crystal & symmetry & case & method & remark & result \\
\hline
Ni2In-type strontium fluoride & - & mobile holes (h⁺) & r2SCAN + SOC & - & Seebeck coefficient at 600 K and a carrier concentration of 1e+18 cm⁻³ 802 uV/K; Seebeck coefficient at 600 K and a carrier concentration of 1e+19 cm⁻³ 604 uV/K; Seebeck coefficient at 600 K and a carrier concentration of 1e+20 cm⁻³ 406 uV/K; Seebeck coefficient at 600 K and a carrier concentration of 1e+21 cm⁻³ 218 uV/K \\
LiTcO$_4$·3H$_2$O & P6$_3$mc, no. 186 & mobile holes (h⁺) & r2SCAN + SOC & The holes are so heavy that they may hop rather than move in bands, which the calculation assumes & Seebeck coefficient at 900 K and a carrier concentration of 1e+18 cm⁻³ 887 uV/K; Seebeck coefficient at 900 K and a carrier concentration of 1e+19 cm⁻³ 689 uV/K; Seebeck coefficient at 900 K and a carrier concentration of 1e+20 cm⁻³ 491 uV/K; Seebeck coefficient at 900 K and a carrier concentration of 1e+21 cm⁻³ 292 uV/K \\
CaV2O6 & C2/m & Ca 2p3/2 core level & HSE06 hybrid DFT & - & core-level binding energy referenced to the VBM 342.50 eV \\
stannite Cu$_2$CdSiTe$_4$ & I$\bar{4}$2m, no. 121 & - & r2SCAN+rVV10 & - & specific heat capacity at 300 K 0.246 J/g·K \\
Na$_2$Al(OH)$_4$Cl & P4/nmm, no. 129 & mobile holes (h⁺) & HSE06 + SOC & - & Seebeck coefficient at 600 K and a carrier concentration of 1e+18 cm⁻³ 766 uV/K; Seebeck coefficient at 600 K and a carrier concentration of 1e+19 cm⁻³ 568 uV/K; Seebeck coefficient at 600 K and a carrier concentration of 1e+20 cm⁻³ 370 uV/K; Seebeck coefficient at 600 K and a carrier concentration of 1e+21 cm⁻³ 175 uV/K \\
LaAg2BiS4 & P2/m & - & r2SCAN + SOC & The undoped crystal's own electrons and holes change the coefficient by 10 μV/K or more up to 10¹⁹ per cm³ at 900 K, and the second set's often at heavier doping and lower temperature too. Those values hang on the gap, and on giving electrons and holes the same relaxation time. r2SCAN usually makes a gap too narrow. HSE06 gives these bands a gap of 1.05 eV & undoped thermopower S at 600 K with relaxation time inversely proportional to the DOS -225 uV/K; undoped thermopower S at 900 K with relaxation time inversely proportional to the DOS -202 uV/K \\
S6Sr3U & R-3c, rhombohedral & - & r2SCAN+rVV10 & - & average on-site IFC (Sr) 69 N/m; average on-site IFC (U) 365 N/m; average on-site IFC (S) 98 N/m \\
Ca$_4$NF$_5$ & Immm, no. 71 & conduction-band electrons & r2SCAN + SOC & - & Seebeck coefficient at 600 K and a carrier concentration of 1e+18 cm⁻³ -509 uV/K; Seebeck coefficient at 600 K and a carrier concentration of 1e+19 cm⁻³ -313 uV/K; Seebeck coefficient at 600 K and a carrier concentration of 1e+20 cm⁻³ -136 uV/K \\
WMoSe$_4$ & P$\bar{6}$m2, no. 187 & - & r2SCAN+rVV10 & - & percent change in lattice parameter a per 1% change in volume 0.12; percent c-axis strain at 1% volumetric strain 0.76 \\
BiZrO$_4$ & P$\bar{1}$, no. 2 & mobile holes (h⁺) & r2SCAN + SOC & The undoped crystal's own electrons and holes change the coefficient by 10 μV/K or more up to 10¹⁸ per cm³ at 900 K, and the second set's often at heavier doping and lower temperature too. Those values hang on the gap, and on giving electrons and holes the same relaxation time. r2SCAN usually makes a gap too narrow. HSE06 gives these bands a gap of 2.26 eV & Seebeck coefficient at 900 K and a carrier concentration of 1e+18 cm⁻³ 756 uV/K; Seebeck coefficient at 900 K and a carrier concentration of 1e+19 cm⁻³ 598 uV/K; Seebeck coefficient at 900 K and a carrier concentration of 1e+20 cm⁻³ 399 uV/K; Seebeck coefficient at 900 K and a carrier concentration of 1e+21 cm⁻³ 200 uV/K \\
CsTcO$_4$ (cesium pertechnetate) & Pnma, no. 62 & conduction-band electrons & r2SCAN + SOC & The electrons are so heavy that they may hop rather than move in bands, which the calculation assumes & Seebeck coefficient at 900 K and a carrier concentration of 1e+18 cm⁻³ -846 uV/K; Seebeck coefficient at 900 K and a carrier concentration of 1e+19 cm⁻³ -647 uV/K; Seebeck coefficient at 900 K and a carrier concentration of 1e+20 cm⁻³ -449 uV/K; Seebeck coefficient at 900 K and a carrier concentration of 1e+21 cm⁻³ -251 uV/K \\
SrPt$_4$Ge$_{12}$ & Im$\bar{3}$, no. 204 & - & r2SCAN meta-GGA & - & critical temperature for superconductivity with Coulomb parameter μ* = 0.10 9.7 K; critical temperature for superconductivity with Coulomb parameter μ* = 0.16 6.5 K \\
Al2Se2S & C2/m & at 600 K & r2SCAN+rVV10 & - & 50% thermal conductivity accumulation frequency 43 1/cm; 90% thermal conductivity accumulation frequency 118 1/cm \\
Ba3LaYS6 & R-3c & - & r2SCAN+rVV10 & - & r.m.s. amplitude of thermal vibration of Ba along the c-axis at T = 298 K 0.102 Å; Ba RMS displacement ⊥ c at 298 K 0.098 Å; r.m.s. amplitude of thermal vibration of La along the c-axis at T = 298 K 0.074 Å; La RMS displacement ⊥ c at 298 K 0.096 Å; r.m.s. amplitude of thermal vibration of Y along the c-axis at T = 298 K 0.075 Å; Y RMS displacement ⊥ c at 298 K 0.088 Å \\
SrCuO$_2$ & Cmcm, no. 63 & O(1s) photoemission peak, reference: IrO2, in space group 136 & r2SCAN meta-GGA & - & core-level binding energy referenced to the VBM 528.86 eV; shift in binding energy -1.14 eV; core-level shift excluding final-state screening -2.08 eV; BE shift due to core-hole screening 0.94 eV \\
ZnP$_2$S$_6$ & C2/c, no. 15 & at a temperature of 600 K & r2SCAN meta-GGA & - & 50% thermal conductivity accumulation frequency 38 1/cm; 90% thermal conductivity accumulation frequency 132 1/cm \\
Ca$_3$P$_6$O$_6$N$_8$ & P$\bar{3}$, no. 147 & - & r2SCAN meta-GGA & - & calculated E$_g$ 4.83 eV \\
ZnNi(CN)$_4$ (zinc tetracyanonickelate) & P4$_2$/mcm, no. 132 & mobile holes (h⁺) & HSE06 + SOC & The holes are so heavy that they may hop rather than move in bands, which the calculation assumes & Seebeck coefficient at 300 K and a carrier concentration of 1e+18 cm⁻³ 810 uV/K; Seebeck coefficient at 300 K and a carrier concentration of 1e+19 cm⁻³ 611 uV/K; Seebeck coefficient at 300 K and a carrier concentration of 1e+20 cm⁻³ 412 uV/K; Seebeck coefficient at 300 K and a carrier concentration of 1e+21 cm⁻³ 209 uV/K \\
Ca$_2$Ti$_2$O$_5$Se$_2$ & C2/m, no. 12 & - & r2SCAN meta-GGA & - & centre of the most intense infrared absorption band 930 1/cm; integrated intensity of the strongest infrared absorption band 3910 km/mol; sum of infrared (IR) band intensities 17813 km/mol; largest ω$_{LO}$ among the polar modes 1042 1/cm \\
Y$_2$Te$_3$ (yttrium(III) telluride) & Fddd, no. 70 & at a temperature of 600 K & r2SCAN+rVV10 & - & 50% thermal conductivity accumulation frequency 30 1/cm; 90% thermal conductivity accumulation frequency 83 1/cm \\
Ba$_7$Rh(BO$_3$)$_6$ & R$\bar{3}$, no. 148 & - & r2SCAN meta-GGA & - & r.m.s. amplitude of thermal vibration of O along the c-axis at T = 298 K 0.100 Å; O RMS displacement ⊥ c at 298 K 0.108 Å \\
matlockite-type barium fluorobromide & - & - & r2SCAN+rVV10 and r2SCAN & - & centre of the most intense infrared absorption band 207 1/cm; integrated intensity of the strongest infrared absorption band 281 km/mol; sum of infrared (IR) band intensities 549 km/mol; largest ω$_{LO}$ among the polar modes 328 1/cm \\
ScCoB$_4$ & Pbam, no. 55 & - & r2SCAN meta-GGA & - & rms displacement of Sc along the a axis at 298 K 0.060 Å; RMS atomic displacement (Sc, b axis, 298 K) 0.060 Å; r.m.s. amplitude of thermal vibration of Sc along the c-axis at T = 298 K 0.055 Å; rms displacement of Co along the a axis at 298 K 0.052 Å; RMS atomic displacement (Co, b axis, 298 K) 0.051 Å; r.m.s. amplitude of thermal vibration of Co along the c-axis at T = 298 K 0.051 Å \\
BaSrCa$_2$Sb$_2$O & I4mm, no. 107 & at a temperature of 300 K & r2SCAN+rVV10 & - & median group velocity of heat-carrying phonons along the direction of highest thermal conductivity 2.1 km s⁻¹; median lifetime of phonons carrying heat along the best-conducting direction 14 ps \\
Nd(HCO$_2$)$_3$ (neodymium formate) & R3m, no. 160 & - & r2SCAN meta-GGA & - & ordinary index of refraction n$_o$ (E ⊥ c) 1.716; refractive index for light polarized along the c axis 1.700 \\
CuInTiS4 & Imma & - & HSE06 + SOC & - & intrinsic electrical conductivity divided by the relaxation time at 300 K 2.1e-05 ×10¹⁸ per Ω m s; intrinsic electrical conductivity divided by the relaxation time at 600 K 0.016 ×10¹⁸ per Ω m s; intrinsic electrical conductivity divided by the relaxation time at 900 K 0.21 ×10¹⁸ per Ω m s \\
inverse spinel nickel gallate & P4$_1$22, no. 91 & - & r2SCAN+U and PBEsol+U & - & static dielectric constant 10.2 \\
GdH$_3$ (gadolinium trihydride) & P$\bar{3}$c1, no. 165 & - & r2SCAN meta-GGA & - & shortest H–H distance 2.14 Å; shortest Gd–H distance 2.17 Å \\
Y3Ag3SnS8 & R-3m & - & HSE06 + SOC & - & intrinsic carrier concentration at 600 K 2.9e+15 cm^-3; intrinsic carrier concentration at 900 K 1.7e+17 cm^-3 \\
Al$_2$GeO$_5$ & Cmcm, no. 63 & at a temperature of 300 K & r2SCAN meta-GGA & - & median phonon mean free path for heat conduction 64 nm; κ-weighted median phonon speed 4.6 km s⁻¹; median relaxation time of heat-carrying phonons 11 ps \\
LiFePO4 & Cmcm & at 300 K & r2SCAN+U & - & lattice thermal conductivity along the a axis within a single 100 nm grain 5.2 W/(m·K); intragrain lattice thermal conductivity along b for a grain size of 100 nm 4.8 W/(m·K); phonon thermal conductivity in the c direction inside one 100 nm grain 5.3 W/(m·K) \\
Ti$_2$AlC & R3m, no. 160 & - & r2SCAN meta-GGA & - & cell volume per atom 13.9 Å³/atom \\